DFT results

GaAlTe2 (R3m) | HSE | theoretical smallest direct band-gap energy Eg,dir: 1.90 eV | theoretical band gap including spin-orbit coupling: 1.26 eV
GdTa7O19 (P-6c2, no. 188) | HSE | theoretical smallest direct band-gap energy Eg,dir: 4.80 eV
Ge2TeI2 (R-3m, no. 166) | HSE | theoretical smallest direct band-gap energy Eg,dir: 1.67 eV | theoretical band gap including spin-orbit coupling: 1.42 eV
LiBaSb (P63/mmc, no. 194) | HSE | theoretical smallest direct band-gap energy Eg,dir: 1.46 eV | theoretical band gap including spin-orbit coupling: 1.08 eV
AgMg2InS4 (Cm, no. 8) | r²SCAN | theoretical smallest direct band-gap energy Eg,dir: 1.07 eV
LiY2AgTe4 (P3m1, no. 156) | HSE | theoretical smallest direct band-gap energy Eg,dir: 2.29 eV
MgHgS2 (R-3m, no. 166) | HSE | theoretical smallest direct band-gap energy Eg,dir: 3.02 eV
Lu2P3N7 (P-421m, no. 113) | HSEsol | theoretical smallest direct band-gap energy Eg,dir: 5.21 eV | theoretical band gap including spin-orbit coupling: 4.50 eV | mass per unit volume: 6.94 g/cc | energy relative to competing phases: -337 meV per atom
double perovskite Ba2ScNbO6 (Fm-3m, no. 225) | HSE | theoretical smallest direct band-gap energy Eg,dir: 4.23 eV | theoretical band gap including spin-orbit coupling: 4.20 eV
SrSbO3 (P21/c, no. 14) | HSE | theoretical smallest direct band-gap energy Eg,dir: 2.95 eV | theoretical band gap including spin-orbit coupling: 2.04 eV | mass per unit volume: 6.00 g/cc | energy relative to competing phases: 143 meV per atom
2H-LaBr2 | HSE | theoretical smallest direct band-gap energy Eg,dir: 1.63 eV
CsCuSnO3 (C2/c) | HSE | theoretical smallest direct band-gap energy Eg,dir: 2.32 eV | theoretical band gap including spin-orbit coupling: 2.16 eV
Cs2Ca2(SO4)3 (P213, no. 198) | HSE | theoretical smallest direct band-gap energy Eg,dir: 7.60 eV
MgAl4GeN6 (P21, no. 4) | HSE | theoretical smallest direct band-gap energy Eg,dir: 4.89 eV | theoretical band gap including spin-orbit coupling: 4.89 eV
Zn3ScN3 (P63/mmc, no. 194) | HSE | theoretical smallest direct band-gap energy Eg,dir: 1.90 eV
Pb2Mn5O12 (P-1, no. 2) | r2SCAN+U+rVV10 | theoretical smallest direct band-gap energy Eg,dir: 1.68 eV